DFT results

formula, symmetry, system, theory, remark, result
ZB indium arsenide, -, elements: metals, r²SCAN+rVV10, -, formation energy of the most stable exchange antisite pair 2.60 eV
Cd1 Cu2 S1 Sn1 Te3, "Cm, #8", -, DFT-HSE06, -, calculated Eg (direct) 0.73 eV; calculated band gap including spin-orbit coupling 0.58 eV
scheelite-type sodium lanthanum tungstate, "I-4, #82", -, HSE06+D3, -, magnetic moment 0.00 μB/atom
BaSeF6, R-3m, -, r²SCAN+rVV10, -, volume per atom 14.6 Å^3/atom
In3 K1 Pt1, "I4mm, #107", -, r²SCAN+rVV10, -, modulus of rigidity (G) 12 GPa; elastic modulus 32 GPa
Ce1 Hf7 O16(1-31), "P-1, #2", -, DFT-r2SCAN, -, specific surface energy 1.31 J/m²
As3 In5 Se3, "Pmm2, #25", -, DFT-HSE06, -, calculated E_gap 0.85 eV
Hf5 Sn2(010), "Cmcm, #63", -, RPBE, -, RPBE-calculated hydrogen adsorption energy ΔE_H* 0.08 eV
Lu1 O6 Ta1 Ti1, "Pna21, #33", -, "r²SCAN, at 300 K with vibrations", -, equilibrium volume at room temperature (r2SCAN + phonons) 11.54 Å^3/atom
In6 O12 W1, "R-3, #148", hydrogen interstitial defect, the study of a defect in HSE06 (with r²SCAN's lattice and size correction), -, "HSE06 depth of the defect's deepest level from the nearer band edge 0.06 eV; HSE06 donor level of Hi below the conduction band minimum 0.06 eV; E_f(H_i⁺, EF = E_VBM) from HSE06 referenced to H2(g) -2.37 eV"
Y5Co2Te2, Cmcm, (021) surface, DFT-r2SCAN, -, specific surface energy 0.82 J/m²
Ag1 Rh5 Zn6(123), "Immm, #71", -, DFT-r2SCAN, -, specific surface energy 1.74 J/m²
Ag2 Ge1 Hg1 S2 Te2, "C2, #5", -, DFT-r2SCAN, -, modulus of rigidity (G) 14 GPa; elastic modulus 39 GPa
Mg15 Pd1 S16(211), "Im-3m, #229", -, DFT-r2SCAN, -, specific surface energy 1.10 J/m²
BaTaO3, Pm-3m, (111) surface, DFT-r2SCAN, -, specific surface energy 1.47 J/m²
Ge1 Rh1 Ta1(210), "Pnma, #62", -, DFT-r2SCAN, -, E_vac − EF 4.63 eV
spinel zinc indate, -, -, G0W0 with the Wannier-Mott model (from r²SCAN), with the binding by the Wannier-Mott model, calculated G0W0+BSE optical gap 3.12 eV; lowest direct exciton energy (G0W0+BSE) 3.16 eV
Zr2IrZn, Fm-3m, (110) surface, DFT-r2SCAN, -, specific surface energy 1.27 J/m²
Ag1 Li3 Zn1(10-1), "P21/m, #11", -, RPBE, -, RPBE-calculated hydrogen adsorption energy ΔE_H* -0.40 eV
As2 Pd8 Sb1, "C2/m, #12", -, DFT-r2SCAN, -, magnetic moment 0.00 μB/atom
Cd(C4H4N2)(SCN)2, "C2/m, #12", -, DD-RSH-CAM with spin-orbit coupling, -, calculated E_gap 4.93 eV
Mg1 Pa1 Pt2, "Fm-3m, #225", -, DFT-r2SCAN, -, magnetic moment 0.00 μB/atom
Al2 Co1 Zr6, "P-62m, #189", compare: mixture, RPBE against the same mixture relaxed again, -, energy above the competing-phase mixture (RPBE) -21 meV/atom
La1 Ni1 O6 Ru1 Sr1, "Pc, #7", -, DFT-r2SCAN, -, modulus of rigidity (G) 71 GPa; elastic modulus 186 GPa
neodymium diselenide (NdSe2), "P21/c, #14", (112) surface plane, r²SCAN+rVV10, -, specific surface energy 0.76 J/m²
wurtzite boron phosphide, -, -, r²SCAN+rVV10, -, magnetic moment 0.00 μB/atom
P2 Te3, "R-3m, #166", -, HSE06+D3, -, volume per atom 23.7 Å^3/atom
F5 K2 Mo1, "Pnma, #62", -, r²SCAN+rVV10, -, density 3.53 g/cm³; decomposition energy (negative if stable) 14 meV/atom; atomization energy per atom 4.43 eV/atom
PrRhI, P-3m1, -, r²SCAN+rVV10, 4f moments left out, magnetic moment 0.00 μB/atom
monoclinic Ga2S3, Cc, -, r²SCANh, -, magnetic moment 0.00 μB/atom
Pb1 S2 Sr1, "R-3m, #166", -, DFT-r2SCAN, -, bulk modulus B 55 GPa
Cd1 Cu4 S8 Sn2 Zn1, "P-42m, #111", -, r²SCAN+rVV10, -, calculated E_gap 0.32 eV